First-principles data

an InMnI₃(001) slab [C2/m, monoclinic] (10.6 Å film) was studied in r2SCAN (remark: not the ground state), where its electron affinity equals 3.65 eV.

a Cd₃O₂Cl₂(001) slab [P2₁/c, monoclinic] (8.9 Å film) was studied in HSE06, where its electron affinity equals 4.24 eV.

Within HSEsol, a monoclinic RuP₄(010) slab (9.3 Å film) is found to have an electron affinity of 4.62 eV.

Within r2SCAN, a Ga₂Al₅N₇(100) slab [C2/m, monoclinic] (9.1 Å film) (remark: doubtful: the cells may differ in a second way, such as a distortion that only some of them made, so their differences needn't come from the stated change) is found to have an electron affinity of 2.64 eV.

A neutral Cl vacancy in a sheet of CaO4Cl2 (28-atom cell) was studied in r2SCAN (remark: doubtful), where its electron affinity equals 3.20 eV.

Within HSEsol, a KZnSb(112̄0) slab [P6̄m2, hexagonal] (11.2 Å film) is found to have an electron affinity of 2.81 eV.

a K₄AgCl₅(100) slab [I4, tetragonal] (14.3 Å film) was studied in PBEsol+D3(BJ), where its electron affinity equals 2.22 eV.

a Mg₂CuAs₂O₈(001) slab [P1̄, triclinic] (18.6 Å film) was studied in r2SCAN+D3(BJ)-ATM, where its electron affinity equals 5.81 eV.

Within vdW-DF3-opt1, the (010) surface of Pb4SSeTe2 [Cm] (11.0 Å film) is found to have an electron affinity of 4.21 eV.

The (010) surface of LaCuO3 [Pbcm] (12.6 Å film) was studied in r2SCAN+D3(BJ), where its electron affinity equals 3.99 eV.

Within r2SCAN+D3(BJ)-ATM, an ordered Hg₀.₇₅Zn₀.₂₅Te(100) slab [I4̄2m, tetragonal] (16.0 Å film) is found to have an electron affinity of 4.33 eV.

The (11-20) surface of Mg2Zn3Se4Te [R3m] (4.1 Å film) was studied in HSE06, where its electron affinity equals 3.03 eV.

Within HISS, a Ca₂BN₂F(001) slab [Pnma, orthorhombic] (5.0 Å film) is found to have an electron affinity of 1.98 eV.

a Cs₂SrZn₂S₄(010) slab [C2/m, monoclinic] (6.1 Å film) was studied in HISS, where its electron affinity equals 2.33 eV.

a ScInZnSe₃(100) slab [P2₁/m, monoclinic] (14.6 Å film) was studied in N12, where its electron affinity equals 3.62 eV.

Within r2SCAN, an IrAsTe(010) slab [Pca2₁, orthorhombic] (18.5 Å film) is found to have an electron affinity of 4.40 eV.